formula & system & functional & remark & momentum-transfer cross section (at 100 eV) [Å²] & momentum-transfer cross section (at 300 eV) [Å²] & momentum-transfer cross section (at 1000 eV) [Å²] & momentum-transfer cross section (at 3000 eV) [Å²] \\
\hline
neutral Na atom interacting with a neutral Nb atom in vacuum & collision treated classically, repulsive wall only, lowest state found, as a function of relative translational energy & scalar-relativistic r²SCAN & not checked against measurements & 3.46 & 1.90 & 0.949 & 0.441 \\
neutral N atom interacting with a neutral Ta atom in vacuum & collision treated classically, repulsive wall only, lowest state found, as a function of relative translational energy & scalar-relativistic LDA & not checked against measurements & 2.59 & 1.63 & 0.845 & 0.405 \\
neutral H atom interacting with a neutral Ti atom in vacuum & collision treated classically, repulsive wall only, lowest state found, as a function of relative translational energy & scalar-relativistic MP2 & not checked against measurements; less sure, as one determinant describes the pair poorly & 0.797 & 0.355 & 0.110 & 0.0295 \\
neutral K atom interacting with a neutral Pt atom in vacuum & collision treated classically, repulsive wall only, lowest state found, as a function of relative translational energy & scalar-relativistic LDA & not checked against measurements & 4.17 & 2.67 & 1.49 & 0.780 \\
neutral Cu atom interacting with a neutral Rh atom in vacuum & collision treated classically, repulsive wall only, lowest state found, as a function of relative translational energy & scalar-relativistic LDA & not checked against measurements & 3.91 & 2.51 & 1.40 & 0.771 \\
neutral Si atom interacting with a neutral Co atom in vacuum & collision treated classically, repulsive wall only, lowest state found, as a function of relative translational energy & scalar-relativistic PBE0 & not checked against measurements & 2.82 & 1.72 & 0.849 & 0.391 \\
neutral V atom interacting with a neutral As atom in vacuum & collision treated classically, repulsive wall only, lowest state found, as a function of relative translational energy & scalar-relativistic r²SCAN & not checked against measurements & 3.75 & 2.29 & 1.16 & 0.583 \\
neutral Be atom interacting with a neutral Sn atom in vacuum & collision treated classically, repulsive wall only, lowest state found, as a function of relative translational energy & scalar-relativistic ωB97M-V & not checked against measurements & 2.49 & 1.36 & 0.592 & 0.245 \\